Computed values

r2SCAN+rVV10 predicts that NbCrP₃ in No. 11 has a formation energy per atom of -0.69 eV/atom.
r2SCAN+rVV10 gives WAl₂As₄ in No. 1 a formation energy per atom of -0.28 eV/atom.